DFT results

TiFeNi4Al2(112) slab (#123) by PET-MAD => ΔE_ads of undissociated NH3 (relaxed and computed with an ML potential) -1.25 eV
TiWO4(100) slab (#109) by PET-MAD => ΔE_ads of undissociated NH3 (relaxed and computed with an ML potential) -2.03 eV